Relaxed structures from a DFT study of In on Ga's site at the perfect basal screw dislocation in GaN (P63mc)

They can include metastable forms and reference structures, such as a clean host or a free molecule. Learned potentials proposed many of the starting structures, and made any amorphous part.

The defect in the perfect supercell (Ga287InN288), relaxed in r2SCAN:
576
Lattice="16.5425 -15.5511 0 16.5425 15.5511 0 0 0 12.7345" pbc="T T T"
N 18.382 -13.448 0
Ga 14.705 -12.963 0
N 14.705 -11.008 0
N 20.232 -10.981 0
Ga 12.866 -10.371 0
Ga 18.381 -10.37 0
N 12.866 -8.417 0
N 18.381 -8.413 0
N 23.895 -8.417 0
Ga 9.191 -7.781 0
Ga 14.702 -7.774 0
Ga 20.219 -7.778 0
N 9.193 -5.828 0
N 14.704 -5.822 0
N 20.219 -5.824 0
N 25.732 -5.827 0
Ga 7.354 -5.191 0
Ga 12.866 -5.187 0
Ga 18.381 -5.187 0
Ga 23.895 -5.187 0
N 7.356 -3.237 0
N 12.868 -3.234 0
N 18.381 -3.234 0
N 23.893 -3.234 0
N 29.405 -3.236 0
Ga 3.709 -2.628 0
Ga 9.194 -2.597 0
Ga 14.705 -2.596 0
Ga 20.218 -2.596 0
Ga 25.731 -2.597 0
N 3.833 -0.696 -0.001
N 9.201 -0.644 0
N 14.707 -0.643 0
N 20.218 -0.643 0
N 25.729 -0.644 0
N 31.245 -0.645 0
In 1.841 -0.012 -0.001
Ga 7.364 -0.007 0
Ga 12.869 -0.005 0
Ga 18.381 -0.005 0
Ga 23.892 -0.005 0
Ga 29.404 -0.006 0
N 7.355 1.948 0
N 12.867 1.948 0
N 18.381 1.948 0
N 23.894 1.948 0
N 29.409 1.948 0
Ga 3.698 2.625 0
Ga 9.193 2.587 0
Ga 14.705 2.587 0
Ga 20.218 2.587 0
Ga 25.732 2.587 0
N 9.191 4.54 0
N 14.705 4.54 0
N 20.218 4.54 0
N 25.733 4.54 0
Ga 7.354 5.181 0
Ga 12.866 5.177 0
Ga 18.381 5.178 0
Ga 23.895 5.177 0
N 12.865 7.129 0
N 18.381 7.131 0
N 23.896 7.13 0
Ga 9.191 7.771 0
Ga 14.703 7.765 0
Ga 20.218 7.771 0
N 14.7 9.716 0
N 20.219 9.726 0
Ga 12.864 10.361 0
Ga 18.381 10.369 0
N 18.382 12.336 0
Ga 14.702 12.95 0
N 15.622 -13.601 1.594
Ga 17.451 -12.926 1.609
N 11.947 -11.01 1.592
N 17.456 -10.981 1.602
Ga 15.617 -10.36 1.594
Ga 21.143 -10.36 1.596
N 10.11 -8.419 1.592
N 15.62 -8.409 1.592
N 21.14 -8.409 1.595
Ga 11.947 -7.78 1.592
Ga 17.462 -7.777 1.592
Ga 22.978 -7.776 1.592
N 6.438 -5.832 1.592
N 11.949 -5.826 1.592
N 17.462 -5.824 1.592
N 22.976 -5.824 1.592
Ga 10.111 -5.189 1.592
Ga 15.624 -5.187 1.592
Ga 21.138 -5.187 1.592
Ga 26.651 -5.189 1.592
N 4.607 -3.251 1.603
N 10.112 -3.236 1.592
N 15.624 -3.234 1.592
N 21.137 -3.234 1.592
N 26.649 -3.236 1.592
Ga 6.442 -2.6 1.596
Ga 11.949 -2.596 1.592
Ga 17.462 -2.596 1.592
Ga 22.975 -2.596 1.592
Ga 28.487 -2.598 1.592
N 6.468 -0.647 1.605
N 11.952 -0.643 1.592
N 17.462 -0.643 1.592
N 22.974 -0.643 1.592
N 28.484 -0.644 1.592
Ga 4.639 -0.007 1.607
Ga 10.115 -0.005 1.593
Ga 15.625 -0.005 1.592
Ga 21.137 -0.005 1.592
Ga 26.648 -0.005 1.591
Ga 32.131 -0.007 1.618
N 4.599 1.95 1.591
N 10.111 1.948 1.592
N 15.624 1.948 1.592
N 21.137 1.948 1.592
N 26.65 1.948 1.592
Ga 6.439 2.589 1.593
Ga 11.949 2.587 1.592
Ga 17.462 2.587 1.592
Ga 22.975 2.587 1.592
Ga 28.488 2.588 1.591
N 6.436 4.542 1.593
N 11.948 4.54 1.592
N 17.462 4.54 1.591
N 22.976 4.54 1.592
Ga 10.11 5.179 1.592
Ga 15.624 5.178 1.592
Ga 21.138 5.178 1.591
Ga 26.652 5.179 1.592
N 10.109 7.132 1.592
N 15.624 7.131 1.592
N 21.139 7.131 1.591
Ga 11.947 7.77 1.592
Ga 17.462 7.771 1.591
Ga 22.978 7.767 1.592
N 11.946 9.723 1.592
N 17.462 9.726 1.591
Ga 15.617 10.352 1.592
Ga 21.143 10.352 1.597
N 15.608 12.3 1.594
Ga 17.446 12.923 1.618
N 0.841 -0.698 1.722
N 18.38 -13.601 3.184
Ga 14.7 -12.962 3.186
N 14.702 -11.008 3.185
N 20.219 -11.007 3.183
Ga 12.864 -10.371 3.185
Ga 18.383 -10.36 3.189
N 12.866 -8.418 3.184
N 18.383 -8.409 3.186
N 23.895 -8.418 3.184
Ga 9.191 -7.781 3.184
Ga 14.703 -7.776 3.185
Ga 20.22 -7.774 3.186
N 9.193 -5.828 3.184
N 14.705 -5.824 3.184
N 20.219 -5.822 3.184
N 25.732 -5.827 3.184
Ga 7.355 -5.191 3.185
Ga 12.867 -5.187 3.184
Ga 18.381 -5.187 3.184
Ga 23.895 -5.188 3.184
N 7.359 -3.239 3.187
N 12.868 -3.235 3.184
N 18.38 -3.234 3.184
N 23.893 -3.235 3.184
N 29.402 -3.239 3.185
Ga 3.678 -2.601 3.184
Ga 9.195 -2.598 3.185
Ga 14.706 -2.596 3.184
Ga 20.218 -2.596 3.184
Ga 25.731 -2.597 3.184
N 3.677 -0.644 3.182
N 9.204 -0.645 3.188
N 14.707 -0.643 3.184
N 20.218 -0.643 3.183
N 25.729 -0.644 3.183
N 31.217 -0.647 3.202
Ga 1.832 -0.007 3.22
Ga 7.37 -0.004 3.193
Ga 12.869 -0.005 3.184
Ga 18.381 -0.005 3.183
Ga 23.892 -0.005 3.183
Ga 29.391 -0.004 3.191
N 7.357 1.95 3.186
N 12.868 1.948 3.184
N 18.381 1.948 3.183
N 23.894 1.948 3.184
N 29.404 1.949 3.185
Ga 3.677 2.589 3.182
Ga 9.194 2.588 3.185
Ga 14.705 2.587 3.184
Ga 20.218 2.587 3.183
Ga 25.732 2.587 3.184
N 9.192 4.541 3.184
N 14.705 4.54 3.184
N 20.219 4.54 3.183
N 25.733 4.54 3.184
Ga 7.355 5.18 3.185
Ga 12.866 5.178 3.184
Ga 18.38 5.178 3.183
Ga 23.895 5.178 3.184
N 12.865 7.13 3.184
N 18.38 7.131 3.183
N 23.896 7.131 3.184
Ga 9.191 7.771 3.184
Ga 14.703 7.767 3.185
Ga 20.22 7.765 3.185
N 14.701 9.719 3.186
N 20.221 9.716 3.187
Ga 12.864 10.36 3.185
Ga 18.384 10.351 3.189
N 18.387 12.3 3.195
Ga 14.696 12.951 3.187
N 15.623 -13.603 4.775
Ga 17.461 -12.961 4.777
N 11.946 -11.01 4.776
N 17.461 -11.008 4.776
Ga 15.623 -10.37 4.776
Ga 21.138 -10.371 4.775
N 10.11 -8.419 4.776
N 15.624 -8.417 4.775
N 21.138 -8.417 4.776
Ga 11.947 -7.78 4.776
Ga 17.461 -7.776 4.777
Ga 22.976 -7.779 4.776
N 6.435 -5.829 4.776
N 11.949 -5.827 4.776
N 17.462 -5.824 4.776
N 22.975 -5.826 4.775
Ga 10.111 -5.189 4.776
Ga 15.624 -5.186 4.776
Ga 21.138 -5.186 4.776
Ga 26.65 -5.189 4.776
N 4.598 -3.236 4.777
N 10.113 -3.236 4.777
N 15.624 -3.234 4.775
N 21.137 -3.234 4.776
N 26.648 -3.236 4.776
Ga 6.436 -2.598 4.776
Ga 11.95 -2.597 4.776
Ga 17.462 -2.596 4.775
Ga 22.974 -2.596 4.775
Ga 28.485 -2.598 4.777
N 0.913 -0.648 4.798
N 6.438 -0.644 4.776
N 11.953 -0.644 4.777
N 17.463 -0.643 4.775
N 22.973 -0.643 4.775
N 28.476 -0.645 4.78
Ga 4.599 -0.006 4.776
Ga 10.117 -0.004 4.778
Ga 15.625 -0.005 4.775
Ga 21.136 -0.005 4.775
Ga 26.643 -0.005 4.777
Ga 32.16 -0.008 4.78
N 4.596 1.948 4.774
N 10.112 1.949 4.776
N 15.624 1.948 4.775
N 21.137 1.948 4.775
N 26.649 1.949 4.776
Ga 6.435 2.588 4.776
Ga 11.949 2.587 4.776
Ga 17.462 2.586 4.775
Ga 22.975 2.587 4.775
Ga 28.486 2.588 4.777
N 6.434 4.541 4.775
N 11.948 4.54 4.776
N 17.462 4.539 4.775
N 22.976 4.539 4.776
Ga 10.11 5.179 4.776
Ga 15.624 5.177 4.776
Ga 21.138 5.177 4.776
Ga 26.651 5.179 4.776
N 10.109 7.132 4.776
N 15.623 7.129 4.776
N 21.139 7.129 4.776
Ga 11.947 7.77 4.776
Ga 17.461 7.767 4.776
Ga 22.976 7.77 4.776
N 11.945 9.723 4.776
N 17.46 9.718 4.777
Ga 15.623 10.36 4.776
Ga 21.139 10.361 4.776
N 15.622 12.313 4.776
Ga 17.461 12.951 4.78
N 18.382 -13.6 6.367
Ga 14.703 -12.964 6.367
N 14.704 -11.01 6.367
N 20.219 -11.009 6.367
Ga 12.866 -10.371 6.367
Ga 18.381 -10.37 6.367
N 12.867 -8.418 6.367
N 18.381 -8.417 6.367
N 23.895 -8.418 6.367
Ga 9.19 -7.78 6.367
Ga 14.705 -7.779 6.367
Ga 20.219 -7.779 6.367
N 9.192 -5.827 6.367
N 14.705 -5.826 6.367
N 20.219 -5.825 6.367
N 25.731 -5.828 6.367
Ga 7.354 -5.189 6.367
Ga 12.867 -5.188 6.367
Ga 18.381 -5.186 6.367
Ga 23.894 -5.188 6.367
N 7.356 -3.236 6.367
N 12.869 -3.235 6.367
N 18.381 -3.234 6.367
N 23.892 -3.236 6.367
N 29.406 -3.237 6.367
Ga 3.677 -2.599 6.367
Ga 9.193 -2.597 6.367
Ga 14.706 -2.596 6.367
Ga 20.218 -2.595 6.367
Ga 25.729 -2.597 6.367
N 3.679 -0.644 6.367
N 9.194 -0.643 6.367
N 14.708 -0.643 6.367
N 20.218 -0.643 6.367
N 25.725 -0.644 6.367
N 31.237 -0.645 6.367
Ga 1.84 -0.003 6.367
Ga 7.356 -0.005 6.367
Ga 12.871 -0.004 6.367
Ga 18.381 -0.005 6.367
Ga 23.89 -0.005 6.367
Ga 29.402 -0.006 6.367
N 7.354 1.949 6.367
N 12.868 1.948 6.367
N 18.381 1.948 6.367
N 23.892 1.948 6.367
N 29.407 1.948 6.367
Ga 3.678 2.588 6.367
Ga 9.192 2.587 6.367
Ga 14.706 2.586 6.367
Ga 20.218 2.586 6.367
Ga 25.73 2.588 6.367
N 9.191 4.541 6.367
N 14.705 4.539 6.367
N 20.219 4.539 6.367
N 25.732 4.541 6.367
Ga 7.353 5.179 6.367
Ga 12.867 5.178 6.367
Ga 18.381 5.177 6.367
Ga 23.894 5.179 6.367
N 12.866 7.131 6.367
N 18.382 7.129 6.367
N 23.895 7.132 6.367
Ga 9.19 7.771 6.367
Ga 14.704 7.769 6.367
Ga 20.219 7.768 6.367
N 14.703 9.722 6.367
N 20.22 9.721 6.367
Ga 12.865 10.361 6.367
Ga 18.381 10.358 6.367
N 18.383 12.31 6.367
Ga 14.702 12.953 6.367
N 0.913 -0.648 7.936
N 15.623 -13.603 7.959
Ga 17.46 -12.961 7.956
N 11.946 -11.01 7.958
N 17.461 -11.008 7.958
Ga 15.623 -10.37 7.959
Ga 21.138 -10.371 7.959
N 10.11 -8.419 7.959
N 15.624 -8.417 7.959
N 21.138 -8.417 7.959
Ga 11.947 -7.78 7.959
Ga 17.461 -7.776 7.958
Ga 22.976 -7.779 7.959
N 6.435 -5.829 7.958
N 11.949 -5.827 7.959
N 17.462 -5.824 7.958
N 22.975 -5.826 7.959
Ga 10.111 -5.189 7.958
Ga 15.624 -5.186 7.959
Ga 21.138 -5.186 7.959
Ga 26.65 -5.189 7.959
N 4.599 -3.236 7.957
N 10.113 -3.236 7.958
N 15.624 -3.234 7.959
N 21.137 -3.234 7.959
N 26.647 -3.237 7.958
Ga 6.436 -2.598 7.958
Ga 11.95 -2.597 7.958
Ga 17.462 -2.596 7.959
Ga 22.974 -2.596 7.959
Ga 28.485 -2.598 7.957
N 6.438 -0.644 7.958
N 11.953 -0.644 7.957
N 17.463 -0.643 7.959
N 22.973 -0.643 7.96
N 28.476 -0.645 7.954
Ga 4.599 -0.006 7.958
Ga 10.117 -0.004 7.956
Ga 15.625 -0.005 7.959
Ga 21.136 -0.005 7.96
Ga 26.643 -0.005 7.957
Ga 32.16 -0.008 7.954
N 4.596 1.948 7.96
N 10.112 1.949 7.958
N 15.624 1.948 7.959
N 21.137 1.948 7.959
N 26.649 1.949 7.958
Ga 6.435 2.588 7.959
Ga 11.949 2.587 7.958
Ga 17.462 2.586 7.959
Ga 22.975 2.587 7.959
Ga 28.486 2.588 7.958
N 6.434 4.541 7.959
N 11.948 4.54 7.959
N 17.462 4.539 7.959
N 22.976 4.539 7.959
Ga 10.11 5.179 7.958
Ga 15.624 5.177 7.959
Ga 21.138 5.177 7.959
Ga 26.651 5.179 7.959
N 10.109 7.132 7.959
N 15.623 7.129 7.958
N 21.139 7.129 7.958
Ga 11.947 7.77 7.959
Ga 17.461 7.766 7.958
Ga 22.976 7.77 7.959
N 11.945 9.722 7.958
N 17.459 9.717 7.957
Ga 15.623 10.36 7.958
Ga 21.139 10.361 7.958
N 15.622 12.313 7.958
Ga 17.461 12.95 7.954
N 18.38 -13.601 9.55
Ga 14.7 -12.962 9.548
N 14.702 -11.009 9.55
Ga 18.382 -10.36 9.545
N 18.383 -8.409 9.548
Ga 14.703 -7.776 9.55
Ga 20.22 -7.774 9.549
Ga 7.355 -5.191 9.55
N 7.359 -3.238 9.547
N 29.402 -3.239 9.549
Ga 9.196 -2.598 9.549
N 9.204 -0.645 9.546
N 31.217 -0.647 9.532
Ga 1.832 -0.007 9.513
Ga 7.37 -0.004 9.541
Ga 29.391 -0.004 9.543
N 7.357 1.95 9.548
N 29.404 1.949 9.549
Ga 9.194 2.588 9.55
Ga 7.354 5.18 9.55
Ga 14.703 7.767 9.549
Ga 20.22 7.765 9.549
N 14.701 9.718 9.548
N 20.221 9.715 9.548
Ga 12.864 10.36 9.55
Ga 18.384 10.351 9.545
N 18.387 12.299 9.538
Ga 14.696 12.951 9.547
N 20.219 -11.008 9.552
Ga 12.864 -10.371 9.55
N 12.866 -8.418 9.55
N 23.895 -8.418 9.55
Ga 9.191 -7.781 9.551
N 9.193 -5.828 9.55
N 14.705 -5.824 9.55
N 20.219 -5.822 9.55
N 25.732 -5.827 9.551
Ga 12.867 -5.187 9.551
Ga 18.381 -5.187 9.551
Ga 23.895 -5.188 9.55
N 12.868 -3.234 9.551
N 18.38 -3.234 9.551
N 23.893 -3.235 9.551
Ga 3.678 -2.601 9.55
Ga 14.706 -2.596 9.551
Ga 20.218 -2.596 9.551
Ga 25.731 -2.597 9.551
N 3.677 -0.644 9.553
N 14.707 -0.643 9.551
N 20.218 -0.643 9.551
N 25.729 -0.644 9.551
Ga 12.869 -0.005 9.55
Ga 18.381 -0.005 9.551
Ga 23.892 -0.005 9.551
N 12.868 1.948 9.55
N 18.381 1.948 9.551
N 23.893 1.948 9.551
Ga 3.676 2.588 9.552
Ga 14.705 2.587 9.551
Ga 20.218 2.587 9.551
Ga 25.731 2.587 9.551
N 9.192 4.541 9.55
N 14.705 4.54 9.551
N 20.219 4.54 9.551
N 25.733 4.54 9.551
Ga 12.866 5.178 9.551
Ga 18.38 5.178 9.551
Ga 23.895 5.178 9.551
N 12.865 7.13 9.551
N 18.38 7.131 9.551
N 23.896 7.131 9.55
Ga 9.191 7.771 9.551
N 0.841 -0.697 11.011
N 15.622 -13.602 11.14
Ga 17.451 -12.926 11.125
N 11.947 -11.01 11.143
N 17.455 -10.98 11.132
Ga 15.617 -10.36 11.141
Ga 21.143 -10.36 11.138
N 10.11 -8.419 11.143
N 15.62 -8.409 11.143
N 21.14 -8.409 11.14
Ga 11.947 -7.78 11.143
Ga 17.462 -7.778 11.143
Ga 22.978 -7.777 11.142
N 6.438 -5.832 11.142
N 11.949 -5.826 11.143
N 17.462 -5.824 11.143
N 22.976 -5.824 11.143
Ga 10.111 -5.189 11.142
Ga 15.624 -5.187 11.142
Ga 21.138 -5.187 11.143
Ga 26.651 -5.189 11.143
N 4.607 -3.251 11.131
N 10.112 -3.236 11.142
N 15.624 -3.234 11.143
N 21.137 -3.234 11.143
N 26.649 -3.236 11.143
Ga 6.442 -2.6 11.139
Ga 11.95 -2.596 11.143
Ga 17.462 -2.596 11.143
Ga 22.975 -2.596 11.143
Ga 28.487 -2.598 11.142
N 6.468 -0.647 11.129
N 11.952 -0.643 11.142
N 17.462 -0.643 11.143
N 22.974 -0.643 11.143
N 28.484 -0.644 11.142
Ga 4.639 -0.007 11.127
Ga 10.115 -0.005 11.141
Ga 15.625 -0.005 11.143
Ga 21.137 -0.005 11.143
Ga 26.648 -0.005 11.143
Ga 32.131 -0.007 11.116
N 4.599 1.95 11.143
N 10.111 1.948 11.142
N 15.624 1.948 11.143
N 21.137 1.948 11.143
N 26.65 1.948 11.143
Ga 6.439 2.589 11.141
Ga 11.949 2.587 11.143
Ga 17.462 2.587 11.143
Ga 22.975 2.587 11.143
Ga 28.488 2.588 11.143
N 6.436 4.542 11.141
N 11.948 4.539 11.143
N 17.462 4.54 11.143
N 22.976 4.54 11.143
Ga 10.11 5.179 11.143
Ga 15.624 5.178 11.142
Ga 21.138 5.178 11.143
Ga 26.651 5.179 11.143
N 10.109 7.132 11.143
N 15.624 7.131 11.142
N 21.139 7.131 11.143
Ga 11.947 7.77 11.143
Ga 17.462 7.771 11.143
Ga 22.978 7.767 11.143
N 11.946 9.722 11.143
N 17.462 9.725 11.143
Ga 15.617 10.351 11.142
Ga 21.143 10.352 11.137
N 15.608 12.299 11.14
Ga 17.445 12.923 11.116
